- tetragonal Ni4ScP2 (P42/mnm, no. 136): GGA-PBEsol volume 12 Å³/atom
- trigonal InPtNiSb (P3m1, no. 156): r²SCAN resistivity at 300 K 10 μΩ cm
- tetragonal NiYAsO (P4/nmm, no. 129): r²SCAN logarithmic mean energy of the phonons that couple in r2SCAN 11.6 meV, London penetration depth without defects in r2SCAN 61 nm, coherence length without defects in r2SCAN 208 nm, spread of the superconducting gap over the Fermi surface in r2SCAN 31 %, product of λ and the phonons' mean square energy in r2SCAN 173 meV²
- orthorhombic MoZrSi (Pnma, no. 62): r²SCAN formation energy -0.8 eV/atom